{"formula": "Fe2GeO5(001) surface", "sg": "Cmcm", "case": "4.7 Å thick film", "xc": "r2SCAN", "average DOS within approximately ±0.2 eV of the Fermi level [states/eV per atom]": 0.314, "DOS spin polarization near EF [%]": 99.95, "largest local magnetic moment (spin contribution) [Bohr magnetons]": 3.244}
{"formula": "Sc2PAs", "sg": "R-3m", "case": "(11-20) surface, 9.4 Å film", "xc": "r2SCAN", "average DOS within approximately ±0.2 eV of the Fermi level [states/eV per atom]": 0.289}
{"formula": "ScPd5Zn4", "sg": "P4/mmm", "xc": "HISS", "average DOS within approximately ±0.2 eV of the Fermi level [states/eV per atom]": 0.258}
{"formula": "Mg4IrRhGe2", "sg": "P-6m2", "case": "(11-20) surface, 10.7 Å film", "xc": "r2SCAN+SOC", "average DOS within approximately ±0.2 eV of the Fermi level [states/eV per atom]": 0.428}
{"formula": "YTiIr2Al", "sg": "I-4m2", "case": "(100) surface, 6.0 Å film", "xc": "r2SCAN+SOC", "average DOS within approximately ±0.2 eV of the Fermi level [states/eV per atom]": 0.505}
{"formula": "HfTi3Pd2(110) surface", "sg": "P4mm", "case": "8.8 Å thick film", "xc": "r2SCAN+rVV10", "average DOS within approximately ±0.2 eV of the Fermi level [states/eV per atom]": 1.094}
{"formula": "La2PdAl6", "sg": "P-3m1", "xc": "HISS", "average DOS within approximately ±0.2 eV of the Fermi level [states/eV per atom]": 0.452}
{"formula": "BaAg2GaGe", "sg": "P4/nmm", "case": "(100) surface, 4.5 Å film", "xc": "r2SCAN", "remark": "doubtful", "average DOS within approximately ±0.2 eV of the Fermi level [states/eV per atom]": 0.366}
{"formula": "MgScZr2", "sg": "P4mm", "case": "(110) surface, 11.1 Å film", "xc": "HSE06", "average DOS within approximately ±0.2 eV of the Fermi level [states/eV per atom]": 1.154}
{"formula": "Ta3Al", "case": "(010) film, about 10 Å thick (on the ordered crystal's own axes), with In for the outermost Al", "xc": "PBEsol", "average DOS within approximately ±0.2 eV of the Fermi level [states/eV per atom]": 0.950}
{"formula": "W3RuIr2", "sg": "P4/mmm", "xc": "r2SCAN+SOC", "average DOS within approximately ±0.2 eV of the Fermi level [states/eV per atom]": 0.615}
{"formula": "Pt2AuZn7", "sg": "P3m1", "xc": "PBEsol", "average DOS within approximately ±0.2 eV of the Fermi level [states/eV per atom]": 0.295, "arithmetic mean of the Voigt and Reuss shear moduli [GPa]": 10.14, "Hill-averaged Young's modulus [GPa]": 29.59, "elastic stiffness constant C11 [GPa]": 148.8, "elastic stiffness constant C12 [GPa]": 129.8, "elastic stiffness constant C13 [GPa]": 88.14}
{"formula": "Ca4LaSe5", "sg": "I4/mmm", "xc": "SOGGA", "average DOS within approximately ±0.2 eV of the Fermi level [states/eV per atom]": 0.168}
{"formula": "Mg3PtAu2", "sg": "P4/mmm", "xc": "WC", "average DOS within approximately ±0.2 eV of the Fermi level [states/eV per atom]": 0.313}
{"formula": "RhCo(110) surface", "sg": "I4_1/amd", "case": "5.1 Å thick film", "xc": "r2SCAN+rVV10", "average DOS within approximately ±0.2 eV of the Fermi level [states/eV per atom]": 0.754, "largest local magnetic moment (spin contribution) [Bohr magnetons]": 2.246}
{"formula": "NiCo2Ge2(11-20) surface", "sg": "P-6m2", "case": "3.9 Å thick film", "xc": "HSE06", "remark": "not the ground state", "average DOS within approximately ±0.2 eV of the Fermi level [states/eV per atom]": 0.167, "largest local magnetic moment (spin contribution) [Bohr magnetons]": 1.994}
{"formula": "NiZn2Al6(10-10) surface", "sg": "P-62m", "case": "11.9 Å thick film", "xc": "LDA", "average DOS within approximately ±0.2 eV of the Fermi level [states/eV per atom]": 0.336}
{"formula": "LaRh2P2(100) surface", "sg": "I4/mmm", "case": "4.1 Å thick film", "xc": "r2SCAN", "average DOS within approximately ±0.2 eV of the Fermi level [states/eV per atom]": 0.942}
{"formula": "Rh5Si3", "sg": "Pbam", "case": "(010) surface, 5.1 Å film", "xc": "LDA", "average DOS within approximately ±0.2 eV of the Fermi level [states/eV per atom]": 0.683}
{"formula": "VRu4Ge3(100) surface", "sg": "I4/mmm", "case": "8.4 Å thick film", "xc": "PBEsol", "average DOS within approximately ±0.2 eV of the Fermi level [states/eV per atom]": 0.420, "largest local magnetic moment (spin contribution) [Bohr magnetons]": 0.000}
{"formula": "LaIr4Ge6(001) surface", "sg": "I-42m", "case": "8.9 Å thick film", "xc": "optB88-vdW", "average DOS within approximately ±0.2 eV of the Fermi level [states/eV per atom]": 0.435}
{"formula": "Y3C2(11-20) surface", "sg": "R-3m", "case": "3.6 Å thick film", "xc": "r2SCAN+SOC", "average DOS within approximately ±0.2 eV of the Fermi level [states/eV per atom]": 0.563}
{"formula": "Co3PdNi3(100) surface", "sg": "I4mm", "case": "6.3 Å thick film", "xc": "WC", "average DOS within approximately ±0.2 eV of the Fermi level [states/eV per atom]": 1.294, "DOS spin polarization near EF [%]": -75.83, "largest local magnetic moment (spin contribution) [Bohr magnetons]": 1.958}
{"formula": "ScAu5", "sg": "C2/m", "xc": "HSE12", "average DOS within approximately ±0.2 eV of the Fermi level [states/eV per atom]": 0.282}
{"formula": "CoNi2Al4(0001) surface", "sg": "R-3m", "case": "19.4 Å thick film", "xc": "HSE06", "average DOS within approximately ±0.2 eV of the Fermi level [states/eV per atom]": 0.129}
{"formula": "CrMnCoSi", "sg": "F-43m", "xc": "TASK", "average DOS within approximately ±0.2 eV of the Fermi level [states/eV per atom]": 0.260, "⟨vF⟩ [10⁵ m/s]": 5.168, "DOS spin polarization near EF [%]": 99.70, "largest local magnetic moment (spin contribution) [Bohr magnetons]": 3.581}
{"formula": "Pt3In8Ga(111) surface", "sg": "Pm-3m", "case": "7.4 Å thick film", "xc": "HSE06", "average DOS within approximately ±0.2 eV of the Fermi level [states/eV per atom]": 0.325}
{"formula": "HfTiPd4Al2", "sg": "P-6m2", "case": "(11-20) surface, 10.6 Å film", "xc": "r2SCAN+D3(BJ)", "average DOS within approximately ±0.2 eV of the Fermi level [states/eV per atom]": 0.679}
{"formula": "CoPt4Zn(110) surface", "sg": "P4/mmm", "case": "7.7 Å thick film", "xc": "PBEsol", "average DOS within approximately ±0.2 eV of the Fermi level [states/eV per atom]": 0.943, "DOS spin polarization near EF [%]": -31.36, "largest local magnetic moment (spin contribution) [Bohr magnetons]": 2.037}
{"formula": "CaMgAuAl(100) surface", "sg": "C2/m", "case": "10.3 Å thick film", "xc": "TASK", "remark": "doubtful", "average DOS within approximately ±0.2 eV of the Fermi level [states/eV per atom]": 0.301}
{"formula": "Co4Cu3(11-20) surface", "sg": "R-3m", "case": "3.7 Å thick film", "xc": "PBEsol", "average DOS within approximately ±0.2 eV of the Fermi level [states/eV per atom]": 0.850, "DOS spin polarization near EF [%]": -61.21, "largest local magnetic moment (spin contribution) [Bohr magnetons]": 1.885}
{"formula": "europium dicarbide(100) surface", "sg": "I4/mmm", "case": "3.8 Å thick film", "xc": "r2SCAN", "average DOS within approximately ±0.2 eV of the Fermi level [states/eV per atom]": 2.705, "DOS spin polarization near EF [%]": 99.92, "largest local magnetic moment (spin contribution) [Bohr magnetons]": 6.758}